First-principles data

| Formula | Space group | System | Functional | Remark | Result |
|---|---|---|---|---|---|
| ThNiPb | F-43m | - | TM | doubtful: the gap is so narrow that the bands may be inverted | direction-averaged hole mass m$_h$ (harmonic mean) 0.307 mₑ |
| LaCu$_2$F$_6$ | #12 | (110)-oriented surface, 11.1 Å slab | DFT (PBEsol) | - | specific surface energy 0.30 J/m^2 |
| Ta$_2$PdSe$_6$ | #12 | Nb incorporated on the Ta sublattice, 1 out of 6 | r²SCAN+D3(BJ) | - | density of states within about 0.4 eV of the Fermi energy 0.161 states/eV per atom |
| GeSiC$_3$ | #8 | neutral Si antisite on the Ge site (4-fold site), 30-atom cell, μ$_i$ = μ$_i$(pure element) | PET-MAD-S 1.6 (machine-learned potential) | - | formation energy E$_f$ -1.20 eV |
| Ni5Pt3Pd6Al2 | C2 | - | hybrid DFT (HSE06) | doubtful | net spin moment 0.34 μ_B/atom |
| FePt3Ni4 | Immm | - | DFT (PBEsol) | - | density of states within about 0.2 eV of the Fermi energy 1.091 states/eV per atom; spin polarization around the Fermi energy -56.32 %; arithmetic mean of the Voigt and Reuss shear moduli 103.0 GPa; polycrystalline Young's modulus (Hill) 270.4 GPa; largest local magnetic moment (spin contribution) 3.071 μB; polycrystalline Poisson's ratio ν (Hill average) 0.312 |
| ordered Ga$_{0.2}$In$_{0.8}$As$_{0.3}$P$_{0.1}$Sb$_{0.6}$ | #6 | - | PET-MAD-S 1.6 (machine-learned potential) | - | volume per atom 30.8 A^3/atom |
| MoReS$_3$Te | #31 | - | HSE06+D3(BJ) | - | calculated energy gap 0.00 eV |
| YVO4 | I41/amd | Pd substituting for Y, 1 in 8 | DFT (r2SCAN) | - | total magnetization of the cell 1 μB; largest local magnetic moment (spin contribution) 0.591 μB |
| TaVGe | P-62m | - | MS2 | doubtful: it includes the strain energy of another functional's geometry | E$_f$ -0.43 eV per atom |
| La | - | (0001) film, about 15 Å thick | DFT (r2SCAN) | - | vacuum work function 3.26 eV |
| Y$_4$ScSb$_5$ | #87 | (100)-oriented surface, 4.8 Å slab | SevenNet-l3i5 (machine-learned potential) | - | specific surface energy 0.81 J/m^2 |
| SrZn$_2$In | #160 | (11$\bar{2}$0)-oriented surface, 8.8 Å slab | DFT (r2SCAN) | doubtful | density of states within about 0.2 eV of the Fermi energy 0.545 states/eV per atom |
| ordered Mg$_{0.75}$Hg$_{0.25}$Se$_{0.5}$Te$_{0.5}$ | #38 | - | MACE-MPA-0 (machine-learned potential) | - | volume per atom 31.5 A^3/atom |
| TiCu$_2$Ga | #225 | (110)-oriented surface, 4.2 Å slab | r²SCAN+D3(BJ)-ATM | - | density of states within about 0.2 eV of the Fermi energy 0.863 states/eV per atom |
| PdTeO$_3$ | #11 | - | DFT (PBEsol) | - | calculated E$_g$^dir 0.709 eV |
| Co$_6$Ni$_7$Cu | #156 | - | PET-OMat-S (machine-learned potential) | - | incompressibility 181 GPa |
| MnFe$_2$Pt$_2$Ni$_5$ | #99 | - | DFT (r2SCAN) | - | density of states within about 0.4 eV of the Fermi energy 0.881 states/eV per atom; spin polarization around the Fermi energy -53.29 %; largest local magnetic moment (spin contribution) 3.637 μB |
| ordered In$_{0.25}$Al$_{0.75}$As | #24 | neutral As vacancy (next to 4 Al), 32-atom cell, μ$_i$ = μ$_i$(pure element) | hybrid DFT (HSE06) | doubtful: it includes the strain energy of another functional's geometry | formation energy E$_f$ 4.52 eV |
| Ti3RhPt2 | - | (110) film, about 8 Å thick ({110} on the underlying tetragonal axes), with Pd for the outermost Pt | DFT (PBEsol) | - | vacuum work function 4.33 eV |
| RbNaTlBi | R3m | (11-20) surface, 10.6 Å film | DFT (r2SCAN) | - | E$_{vac}$ − E$_{CBM}$ 2.23 eV |
| ordered ZnSnP$_{0.5}$As$_{1.5}$ | #5 | Cd incorporated on the Zn sublattice, 1 out of 12 | hybrid DFT (HSE06) | - | calculated largest gap near E$_F$ 0.864 eV; calculated gap between the highest occupied and lowest unoccupied levels 0.864 eV |
| InSe$_2$ | #12 | two-dimensional (2D) nanosheet, 3-layer stack | r²SCAN+D3(BJ) | - | VBM depth below vacuum 5.85 eV |
| ordered Cd$_{0.375}$Zn$_{0.625}$S$_{0.625}$Se$_{0.375}$ | #8 | Br incorporated on the Se sublattice (next to 2 Cd and 2 Zn), 1 out of 6 | hybrid DFT (HSE06) | - | calculated largest gap near E$_F$ 1.923 eV; calculated gap between the highest occupied and lowest unoccupied levels 0.000 eV |
| InGeS$_3$ | - | neutral In vacancy in a sheet, 30 atoms/cell | DFT (PBEsol) | doubtful | vacuum work function 5.41 eV |
| MnSn$_4$Te$_5$ | #79 | - | HSE12s | not the ground state | net spin moment 0.50 μ_B/atom |
| SnN$_2$ | #205 | (001)-oriented surface, 7.6 Å slab | HSE12s | - | calculated E$_g$^dir 1.531 eV |
| ZrNiCuZn | #216 | neutral Ni vacancy, 32-atom cell, μ$_i$ = μ$_i$(pure element) | r²SCAN-L | doubtful: it includes the strain energy of another functional's geometry | formation energy E$_f$ 0.86 eV |
| RuSnSe | - | (010) surface slab, ≈9-Å-thick layer with the outermost Se substituted by S, indices in the ordered crystal's lattice basis | OFR2 | - | vacuum work function 4.41 eV |
| La$_2$GeI$_2$ | #164 | two-dimensional (2D) nanosheet, thickness 1 layer | r²SCAN+rVV10 | - | cleavage energy 0.20 J/m^2 |
| GeSi$_8$C$_3$ | #25 | neutral Si vacancy (site 2 of 5), 48-atom cell, μ$_i$ = μ$_i$(pure element) | hybrid DFT (HSE06) | doubtful: it includes the strain energy of another functional's geometry | formation energy E$_f$ 1.33 eV |
| Ba$_2$Pt$_4$Cu$_5$Au | #65 | - | DFT (PBEsol) | - | E$_f$ -0.29 eV per atom |